crystal & symmetry & theory & exfoliation energy [meV/Å^2] \\
\hline
LiMoN$_2$H & P3m1, trigonal & vdW-DF3-opt2 & 21.6 \\
TlOBr & Pmmn, orthorhombic & r2SCAN+rVV10 & 14.2 \\
HgPSe2S & P-1 & rev-vdW-DF2 & 16.3 \\
tungsten molybdenum sulfide (W$_2$MoS$_6$) & Cm, monoclinic & r2SCAN+D4 & 20.1 \\
Y$_7$C$_3$OI$_6$ & Pmma, orthorhombic & r2SCAN+rVV10 & 11.8 \\
CdI2-type rhodium ditelluride & - & r2SCAN+rVV10 & 44.4 \\
indium selenide bromide & P3m1, trigonal & r2SCAN+rVV10 & 15.3 \\
palladium tantalum sulfide (PdTa$_2$S$_6$) & C2/m, monoclinic & r2SCAN+rVV10 & 22.2 \\
Tl$_2$IBr & Pmma, orthorhombic & r2SCAN+rVV10 & 23.6 \\
AlGeSe & R$\bar{3}$m, rhombohedral & vdW-DF-cx & 16.9 \\
ilmenite-type TiSnO3 & R-3 & r2SCAN+rVV10 & 15.7 \\
Mg9Se8I2 & P-3m1 & r2SCAN+rVV10 & 14.9 \\
LaBr$_3$(ClO$_2$)$_2$ & P2/m, monoclinic & r2SCAN+rVV10 & 10.0 \\
ThCl2 & P-3m1 & r2SCAN+rVV10 & 15.1 \\
KBi(IO$_3$)$_4$ & Cc, monoclinic & r2SCAN+rVV10 & 56.2 \\
zirconium titanium sulfide (ZrTi$_2$S$_6$) & C2/m, monoclinic & r2SCAN+rVV10 & 19.9 \\